Computed values

bare Co(0001), ordered monolayer of the thiol C2H6S (R-SH → RS* + ½ H2, R = ethyl), 5.44 molecules per nm², 2 per cell; BEEF-vdW on rev-vdW-DF2 geometries (remark: not checked against measurements); reaction energy per molecule (from the uncoated surface and the gas, negative if favourable) -1.27 eV; work function of the uncoated surface 5.14 eV
isolated neutral Cr–Lu atom pair, lowest electronic state found; scalar-relativistic r2SCAN; highest occupied orbital energy (1.3 Å apart) -3.09 eV; highest occupied orbital energy (1.4 Å apart) -2.68 eV; highest occupied orbital energy (1.5 Å apart) -3.18 eV; highest occupied orbital energy (1.6 Å apart) -3.42 eV; highest occupied orbital energy (1.8 Å apart) -3.47 eV; highest occupied orbital energy (2 Å apart) -3.01 eV
a-Al<sub>2</sub>O<sub>3</sub> with 7.2 F/nm², reaction Al(NH3)* + 3 F* → Al vacancy + AlF3(NH3)(g) at a top Al atom (originally bonded to 2 O and 2 F), 1.11 nm² cell; rev-vdW-DF2//r2SCAN+rVV10 (remark: not checked against measurements; a state may be metastable; one patch of a glass that a learned potential made; the surface is metastable, as it has a lower form); desorption energy of the etch product 2.25 eV
the gas-phase reaction [WOF4]2 → 2 WOF4; PBE0-D3(BJ) (remark: not checked against measurements); dissociation enthalpy at 298 K 44.9 kJ/mol; reaction entropy at 298 K and 1 bar 172 J/(mol K)
wurtzite gallium mononitride (space group P6<sub>3</sub>mc, No. 186), Br<sub>N</sub> defect, charge +2, no free-carrier scattering, 1e20 defects/cm³, averaged over directions; r2SCAN + T-matrix and Boltzmann transport (remark: this method missed its lab check on dopants that give free carriers; the defect's scattering is probably a little low); lattice thermal conductivity at 200 K 145 W/(m K); lattice thermal conductivity at 400 K 77.0 W/(m K); lattice thermal conductivity at 600 K 56.1 W/(m K)
zirconium (space group P6<sub>3</sub>/mmc, No. 194), γ-line for a rigid shift of 1/3[1-100] on the (0001) plane, under 3% tensile strain along the plane's normal, counting the work against that constant stress; LDA on r2SCAN geometries (remark: not checked against measurements); unstable stacking fault energy (relaxed only along the normal) 216 mJ/m²; fault energy after the whole slip (relaxed only along the normal) 190 mJ/m²
wurtzite AlN with Si on 6.25% of the cation sites and compensating vacancies on 2.08% of the cation sites, (0001) film at +2% biaxial strain, one quasi-random Al44Si3N48 cell, single domain; DFT (r2SCAN) (remark: not checked against measurements); elastic constant C11 359 GPa; elastic constant C12 104 GPa; elastic constant C13 99 GPa; elastic constant C33 317 GPa; elastic constant C44 126 GPa
gaseous SF3Br, name: bromotrifluorosulfur; ωB97X-D3(BJ); largest F-S-F angle 172 degrees